Computed values

| crystal | symmetry | theory | volume [Å³/atom] |
|---|---|---|---|
| CsRbTe | F-43m | r²SCAN+rVV10 | 55.0 |
| Cu<sub>2</sub>CdTiS<sub>4</sub> | I-42m | r²SCAN+rVV10 | 19.9 |
| Ta<sub>2</sub>GeC | P6<sub>3</sub>/mmc | DFT (r2SCAN) | 14.1 |
| Li<sub>2</sub>NaNbSe<sub>4</sub> | I-42m | SevenNet-0 (machine-learned potential) | 24.5 |